DFT results

[PET-OMAD-S (machine-learned potential)] Li2ZnSiS4 [I-4, tetragonal]: E_f = -1.0 eV/atom
[r2SCAN] MnCo4 [I4/m, tetragonal]: total magnetic moment per atom = 2.1 μ_B/atom